Simulation summary

NaFeAs, (100) film, about 8 Å thick (on the ordered crystal's own axes), with Ga for the outermost As by DFT (r2SCAN) → net magnetic moment 0.8 μB/atom